DFT results

La substituting for Hf at the 180° domain wall on (010) in ferroelectric orthorhombic (Pca2_1) HfO2, with the tetragonal pattern reversed and the polar layers in register, which is locally Pbca, at -2% biaxial strain across the polar axis, charge -1, defect at (0, 0, 0) of the non-polar parent's cell, one defect per 52 Å² of wall, wall moving with oxygen crossing the cation plane | r²SCAN on r²SCAN+rVV10 geometries (remark: not checked against measurements) | energy barrier for moving the defect-free domain wall over the same wall area 0.758 eV